formula & system & functional & remark & result \\
\hline
hydroxylated wurtzite ZnO(0001), with 5.6 bridging OH per nm² & surface Zn atom (bonded to 4 O; 1.3 Å below the adsorbate-free surface's top heavy atom; one of 4 alike) beside intact adsorbed C2H4, coverage 0.92 per nm² & r²SCAN ΔSCF on r²SCAN+rVV10 geometries & the slab has an unscreened polarization field; the slab's own field lowers the top's lines by roughly 0.2 eV against the substrate's; a bond of the surface opens & XPS chemical shift of Zn 2p3/2 from the substrate component 0.41 eV; Zn 2p3/2 BE shift from the substrate line (initial-state part only) 0.22 eV \\
diamond(111), with one H on each top C atom & Zn atom (in C2H5Zn; bonded to C, and to C of the surface) of the adsorbed product of the step C-H* + ZnEt2 → C-ZnEt* + C2H6, coverage 1.14 per nm² & r²SCAN ΔSCF on r²SCAN+rVV10 geometries & not checked against measurements; the product may have lower forms & core-level Zn 2p3/2 binding-energy shift relative to Zn bonded to 2 C in gaseous ZnEt2 -2.06 eV; initial-state part of the Zn 2p3/2 shift (relative to Zn bonded to 2 C in gaseous ZnEt2) -0.30 eV; final-state (screening) part of the Zn 2p3/2 shift (relative to Zn bonded to 2 C in gaseous ZnEt2) -1.76 eV \\